First-principles data

| Crystal | Symmetry | Functional | Result | expt. |
|---|---|---|---|---|
| rhombohedral BaGeF₆(01-12)/tetragonal La₂Pd₂O₅(111) interface | - | r2SCAN+rVV10 | work of separation 0.935 J/m²; shortest distance across 2.14 Å; interface dipole 0.190 eV | - |
| hexagonal PtSb(10-11)/fcc Cu(100) interface, coincidence cell 3 | - | r2SCAN+rVV10 | work of separation 2.45 J/m²; shortest distance across 2.47 Å; contact potential 0.166 eV | - |
| oP₁₀-CrB₄(001)/cubic LaTe(100) interface | - | r2SCAN+rVV10 | work of separation 2.08 J/m²; shortest distance across 2.67 Å; contact potential 1.84 eV | - |
| CaF2 | Pnma | an optimally tuned hybrid | calculated band gap 13.12 eV | CaF2 (Fm-3m): band gap = 12.5 eV |